Task: estimate the r2SCAN ΔSCF on r2SCAN+rVV10 geometries result for a Hf atom (bonded to 4 O, and to O of the surface) of intact adsorbed Hf(OEt)4 on amorphous SiO2 with 4.1 Si-CH3 groups/nm² (coverage 0.34 per nm²) (remark: its lab check passed, but had no case like this; one small patch, and a learned potential made the glass; its calibration, in a metal, may not carry over; less sure for a transition metal in a compound).
Answer: core-level Hf 4f7/2 binding energy (from the vacuum level of the adsorbate-free surface, calibrated to one measured line) 20.62 eV

Task: estimate the PBEsol ΔSCF on r2SCAN+rVV10 geometries result for a surface Hf atom (bonded to 6 O; 0.7 Å below the adsorbate-free surface's top heavy atom) beside intact adsorbed Mo(CO)6 on HfO2(001) (monoclinic, clean surface) (coverage 0.95 per nm²) (remark: its lab check passed, but had no case like this; the surface is metastable, as it has a lower form; a bond of the surface opens; less sure for a transition metal in a compound).
Answer: core-level Hf 4f7/2 binding-energy shift (relative to the substrate's own line) -0.44 eV

Q: What does HSE06 hybrid DFT give for a Si vacancy plus 2 H atoms near the interface of HfO2 on an Si(001) substrate (3.1 Å into the Si from interface 1, the upper (001) face of Si against HfO2) (remark: one site in one model; includes a wider rearrangement of the stack; the carrier is trapped on other atoms nearby; not checked against measurements)?
A: The binding energy (positive if bound) relative to 2 free H atoms (charge +1 before and after) is 4.86 eV.

Task: estimate the r2SCAN+rVV10 on r2SCAN geometries result for an extra Ru atom in amorphous Sc2O3 (charge 0, mean over cells) (remark: not checked against measurements; a learned potential made the glass).
Answer: barrier to migrate 10 Å from its lowest site 2.31 eV